Simulation summary

NbV2C2 (R-3m, No. 166) by optB88-vdW → formation enthalpy -0.6 eV/atom
Nb2W2CN3 (P3m1, No. 156) by r2SCAN+SOC → formation enthalpy -0.7 eV/atom
SrCu2Zn (R-3m, No. 166) by r²SCAN → formation enthalpy -0.2 eV/atom
ZrHfRu2 (Fm-3m) by HSE06 → formation enthalpy -1.0 eV/atom
Cs2SrCaCl6 (Fm-3m, No. 225) by r²SCAN → formation enthalpy -2.6 eV/atom
RbLi2SbBr6 (R-3, No. 148) by r²SCAN → formation enthalpy -1.5 eV/atom
AuCuSn (Imm2) by PBEsol → formation enthalpy 0.0 eV/atom
MgLa2SiO6 (R-3) by BEEF-vdW → formation enthalpy -3.2 eV/atom
Cd2Hg2Se3S (C2) by vdW-DF3-opt2 → formation enthalpy -0.4 eV/atom
MgZnAl (Imma, No. 74) by PBEsol → formation enthalpy 0.0 eV/atom
ZrSnSe3Te (P3m1) by LDA+SOC (remark: doubtful: it includes the strain energy of another functional's geometry) → formation enthalpy -0.7 eV/atom
Mn2CuGe (P4/mmm, No. 123) by HSE06 (remark: doubtful: it relaxed to a cell whose proportions differ from the given one's by over 8%) → formation enthalpy -0.1 eV/atom
PdAgO2 (R-3m, No. 166) by PBEsol → formation enthalpy -0.3 eV/atom
Hf2TiNbGe2 (P-4m2, No. 115) by HSE06 (remark: doubtful: it includes the strain energy of another functional's geometry) → formation enthalpy -0.8 eV/atom
TaNiSi (F-43m, No. 216) by LAK → formation enthalpy -0.3 eV/atom
NaBiSn2O6 (Imm2, No. 44) by MACE-MPA-0 (machine-learned potential) → formation enthalpy -1.7 eV/atom
TaMoPt2Al4 (Pmmm, No. 47) by r²SCAN → formation enthalpy -0.5 eV/atom
CdBeSSe (P3m1, No. 156) by r²SCAN → formation enthalpy -0.8 eV/atom
Rh4Ni (I4/m, No. 87) by r2SCAN+rVV10 → formation enthalpy 0.0 eV/atom
AuInSn (P2/m) by r2SCAN+SOC → formation enthalpy 0.0 eV/atom
ScSeF (Cmcm, No. 63) by HSE06 (remark: doubtful: it includes the strain energy of another functional's geometry) → formation enthalpy -2.9 eV/atom
Hf2TiV3In2C2 (Fmmm) by r2SCAN+SOC → formation enthalpy -0.4 eV/atom
Ta2Pd3Ru3Si4 (I4/mmm, No. 139) by OFR2 → formation enthalpy -0.3 eV/atom
Si3GeS8 (P1, No. 1) by rVV10 → formation enthalpy -0.7 eV/atom